First-principles data

monoclinic LaBiO3 in C2/c; r2SCAN; rigidity modulus: 20.7 GPa; E-modulus: 54.5 GPa; Poisson's coefficient ν: 0.32; ρ_calc: 6.83 g/cm3; hydrostatic bulk modulus: 45.3 GPa; A^U: 1.9